DFT results

formula  space group  system  theory  remark  result
PbCl2 (lead(II) chloride)  No. 136  -  PBE  -  effective mass of electrons 0.63 m0
HfSe2 (hafnium diselenide)  -  2D slab  HSE06+D3(BJ)-ATM  -  conduction band minimum below the vacuum level 4.82 eV
Si6GeCSn4  No. 6  superlattice period 1 + 1  MACE-MPA-0 (machine-learned potential)  doubtful: it relaxed to a cell whose proportions differ from the given one's by over 8%  E_form 0.22 eV/atom
InS (indium monosulfide)  -  2D slab  PBE+D3(BJ)  -  computed smallest direct gap 1.972 eV
TiSe2 (titanium diselenide)  -  2D slab, bilayer, parallel stacking, Se over Se  HSE06  -  computed smallest direct gap 1.608 eV
Ti2HfSiS8  Pmmm  1 + 1 superlattice  PW91  -  electronic density of states near the Fermi level (within about 0.4 eV) 0.197 states/eV per atom
ScVGaAs  No. 31  -  LDA  doubtful: it includes the strain energy of another functional's geometry  E_form -0.56 eV/atom
BaSrTi2O6  P4mm  2 + 2 superlattice  PBEsol  -  effective mass of electrons 0.62 m0